Q: What does DFT-r2SCAN give for Pr₂Si₂O₇(102̄) (No. 14)?
A: The surface energy per unit area is 1.00 J/m2.

Task: estimate the DFT-r2SCAN result for HgZnSn₂P₄ (mercury zinc tin phosphide) (No. 82).
Answer: net spin moment 0.00 Bohr magnetons per atom

Task: estimate the DFT-r2SCAN result for Sc₆Ti₂O₁₃ (scandium titanium oxide) (No. 38).
Answer: ρ_calc 3.57 g/cm³, energy relative to competing phases 10 meV per atom and energy of cohesion 7.04 eV per atom

Q: What does Boltzmann equation in PET-MAD, on a structure that the potential relaxed and DFT didn't give for NaYF₄ (sodium yttrium fluoride) (No. 141) (temperature: 300)?
A: The direction-averaged lattice thermal conductivity at 300 K from the phonon BTE with a machine-learning interatomic potential is 3.24 W m⁻¹ K⁻¹, the phonon thermal conductivity in the direction of highest conductivity at 300 K from Boltzmann transport calculations with an ML potential is 3.26 W m⁻¹ K⁻¹, the lowest directional lattice thermal conductivity at 300 K from the Boltzmann transport equation with a machine-learning interatomic potential is 3.19 W m⁻¹ K⁻¹, the MLIP-based Boltzmann-transport lattice thermal conductivity anisotropy (highest/lowest direction) at 300 K is 1.02, the directionally averaged lattice thermal conductivity κ_L of the isotopically pure crystal at 300 K from the phonon BTE with an ML potential is 3.24 W m⁻¹ K⁻¹ and the phonon ⟨Γ/ω⟩ at 300 K (MLIP, BTE) is 4.98 %.

Q: What does DFT-r2SCAN give for Ti₃NbN₄ (titanium niobium nitride) (No. 65)?
A: The net spin moment is 0.00 Bohr magnetons per atom.

Q: What does r²SCAN+rVV10 give for double perovskite GaAgCs₂Br₆(311)?
A: The surface energy per unit area is 0.31 J/m2.

Q: What does DFT-HSE06 give for PbSe₃ (lead selenide) (No. 113)?
A: The calculated smallest valence-to-conduction band separation at the same k-point is 1.12 eV.

Task: estimate the DFT-r2SCAN result for ScAsS (No. 156).
Answer: ρ_calc 3.93 g/cm³, energy relative to competing phases 105 meV per atom, energy of cohesion 4.75 eV per atom and total density of states (TDOS) at E_F 0.28 per eV per atom

Task: estimate the AMSET without the carriers' screening of phonons (r²SCAN's bands fitted to HSE06's, with spin-orbit coupling) result for BaCu2SnTe4 (Ama2) (temperature: 300, bands: hse06, carriers: holes, doping: 19).
Answer: μ_h (AMSET, 300 K) 79 cm2/V·s, AMSET hole mobility along the second-best axis at 300 K 45 cm2/V·s, polar optical phonon (POP) fraction of intrinsic hole scattering at 300 K 96 %, inverse hole lifetime due to polar phonons in the impurity-free crystal at 300 K 39.9 per ps, μ_h (p = 10¹⁹ cm⁻³, 300 K, AMSET) 51 cm2/V·s and σ (p = 10¹⁹ cm⁻³, 300 K, AMSET) 81 S/cm

Q: What does r²SCAN+rVV10 give for Hf₂Ca₂OF₁₂ (No. 8)?
A: The formation energy from the elements is -3.75 eV per atom.

Task: estimate the r²SCAN+U+rVV10 result for V₃O₂F₁₃ (No. 2).
Answer: elastic shear modulus 7 GPa and Young's modulus 17 GPa

Q: What does DFT-r2SCAN give for Ba₂ZrWO₆ (barium zirconium tungsten oxide) (No. 225)?
A: The ratio of the two largest principal plasma energies (smaller/larger) is 1, the solar absorptance of a flat surface is 59 %, the light transmittance τ_v of a layer of thickness 200 nm under daylight illumination is 50 %, the negative of the ratio of the real to the imaginary part of the permittivity at 555 nm is 0.00 and the reflectivity at 555 nm is 8 %.

Task: estimate the DFT-r2SCAN result for TiW intermetallic (No. 12).
Answer: largest site-resolved magnetic moment 0.39 μ_B, saturation magnetisation μ_0M_s 0.00 T, absolute spin polarisation at the Fermi level 0.00 % and min(E_non-FM) − E_FM -7 meV per magnetic atom

Q: What does r²SCAN, with independent particles give for Fe₅Al₃ intermetallic (No. 229)?
A: The film k at 248 nm is 1.74 and the Re(ñ) of the film at 248 nm is 1.80.

Task: estimate the DFT-r2SCAN result for CaMgMn₂O₄ (calcium magnesium manganese oxide) (No. 166).
Answer: mean atomic volume 11.1 Å^3/atom

Task: estimate the r²SCAN+D4 result for ScPTe (No. 129).
Answer: net spin moment 0.00 Bohr magnetons per atom

Task: estimate the r²SCAN+rVV10 result for the (112̄4) surface of SrCaAg₂As₂ (strontium calcium silver arsenide) (No. 164).
Answer: surface energy per unit area 0.94 J/m2

Q: What does DFT-r2SCAN give for Li₄YMg₁₂Al₁₂ intermetallic (No. 217)?
A: The width of the photon-energy range with indefinite permittivity is 0.00 eV, the C* value in CIELAB colour space is 1, the L* is 89, the CIE a* is 1, the b* (yellowness/blueness) is -1 and the plasma energy (minimum over polarisation directions) is 3.73 eV.

Q: What does r²SCAN+rVV10 give for CaSrSb₂S₄F₂ (No. 4)?
A: The formation energy from the elements is -1.97 eV per atom.

Task: estimate the DFT-HSE06 result for Cu₂B₂Se₃S (No. 5).
Answer: calculated electronic band gap 2.36 eV

Q: What does DFT-HSE06 give for Mg₂SnTa₂O₉ (magnesium tin tantalum oxide) (No. 9)?
A: The formation energy from the elements is -2.64 eV per atom.

Q: What does DFT-r2SCAN give for ReB₃ (rhenium boride) (No. 164)?
A: The ρ_calc is 10.81 g/cm³, the energy relative to competing phases is 36 meV per atom, the energy of cohesion is 6.78 eV per atom and the total density of states (TDOS) at E_F is 0.20 per eV per atom.

Task: estimate the r²SCAN+rVV10 result for In₃AsSe₃ (No. 8).
Answer: formation energy from the elements -0.57 eV per atom

Task: estimate the DFT-r2SCAN result for InZnHgAgSeS₃ (No. 7).
Answer: formation energy from the elements -0.57 eV per atom

Task: estimate the r²SCAN, with independent particles result for NbWGeSi3 (P4mm).
Answer: film k at 365 nm 2.62 and Re(ñ) of the film at 365 nm 3.95

Q: What does r²SCAN+U give for CaCu₂O₄ (calcium copper oxide) (No. 88) (temperature: 300, grain: 50)?
A: The κ_ph ∥ c (300 K, BTE, r2SCAN with Hubbard U) is 19.91 W m⁻¹ K⁻¹ and the proportion of r2SCAN+U κ_lat remaining with grain-boundary scattering in 50 nm grains at 300 K is 47 %.

Q: What does DFT-HSE06 give for MgAg₂GeTe₄ (No. 121)?
A: The formation energy from the elements is -0.37 eV per atom.

Q: What does HSE06, on the structure from r²SCAN+U, of the electrons alone, at long wavelengths give for GdFeO₃ (gadolinium iron oxide) (No. 161)?
A: The birefringence magnitude is 0.082 and the refractive index is 2.254.

Q: What does DFT-r2SCAN give for the (112̄0) surface of ZnBe₅Te₆ (zinc beryllium telluride) (No. 156)?
A: The surface energy per unit area is 0.36 J/m2.

Task: estimate the DFT-PBEsol result for LiZrSe2 (I41/amd).
Answer: elastic shear modulus 43 GPa and Young's modulus 109 GPa

Q: What does DFT-r2SCAN give for CuZr₃Si₃As₃(001) (No. 129)?
A: The surface energy per unit area is 0.77 J/m2.

Q: What does r²SCAN+rVV10 give for the (102) surface of LiBe₂InTe₄ (lithium beryllium indium telluride) (No. 82)?
A: The surface energy per unit area is 0.48 J/m2.